Calculated properties

compound, space group, case, method, remark, result
A15 Mo3Al, Pm-3n, "Nb substituting for Al, 12.5% Nb", PBEsol+DMFT, -, largest lasting moment of a d shell in the paramagnet 0.079 μB; largest instantaneous moment of a d shell 1.758 μB
rhombohedral F₆FeV, "R3̄, No. 148", -, HLE16, -, largest spin moment on one atom 4.124 μB
BaSrZn6In, P3m1, -, r2SCAN+SOC, -, formation energy -0.22 eV/atom
InSiTe3, P-31m, "Be substituting for Te, 1 in 18", DD-r2SCANH, -, calculated widest gap near the Fermi level 0.611 eV; calculated gap between filled and empty levels 0.611 eV
(001) monoclinic Cu₂InPd₈ surface, "C2/m, No. 12", 11.8 Å thin film, DFT (r2SCAN), -, surface energy 1.80 J/m2
cubic CoGeLiZr, "F4̄3m, No. 216", "neutral germanium-on-lithium antisite, 32-site supercell, all Δμ = 0 relative to the elemental phases", DFT (LDA), doubtful, formation energy 2.87 eV
rhombohedral CaNi₄O₈, "R3̄m, No. 166", "phosphorus at the oxygen position (site 2 of 2), 12.5% P-doped", DFT-PBEsol, -, density of states within about 0.4 eV of the Fermi level 0.445 states/eV per atom; spin polarisation near the Fermi level 38.67 %; net spin moment of the cell 0.980 μB
TiCu2, Cmcm, "(100) surface, 7.9 Å film", EAM (force field), -, surface energy 1.61 J/m2
Os2AlInO8, P-1, -, SCAN, -, density of states within about 0.4 eV of the Fermi level 0.241 states/eV per atom; spin polarisation near the Fermi level -0.41 %; largest spin moment on one atom 0.936 μB
tetragonal ordered Cd₀.₈Zn₀.₂Se₀.₂Te₀.₈, "I4̄m2, No. 119", -, hybrid DFT (HSE06), -, lattice constant a 4.522 Å; lattice constant c 32.01 Å
tetragonal InSn₂, "I4/mmm, No. 139", -, DFT (r2SCAN), -, volume 27.0 Å³/atom
(110) cubic RhRuTiZn surface, "F4̄3m, No. 216", 8.5 Å thin film, DFT (LDA), -, work function 4.59 eV
(110) tetragonal ordered InP₀.₅As₀.₅ surface, "P4/mmm, No. 123", 13.9 Å thin film, hybrid DFT (HSE06), -, calculated band gap 0.00 eV
FeGeOS, P212121, "(010) surface, 3.6 Å film", DFT-PBEsol, -, electron affinity 4.48 eV
(110) tetragonal CuNi₂Ti surface, "P4/mmm, No. 123", 8.6 Å thin film, DFT (r2SCAN), -, mean distance to the nearest neighbour 2.422 Å; distance between the film's outermost nuclei 6.711 Å; shortest distance between two atoms 2.373 Å
ordered MoSSe₀.₅Te₀.₅, -, "phosphorus at the sulfur position (site 1 of 2) in a sheet, sublattice concentration 1/12", DFT (r2SCAN), -, calculated widest gap near the Fermi level 1.237 eV; calculated gap between filled and empty levels 0.000 eV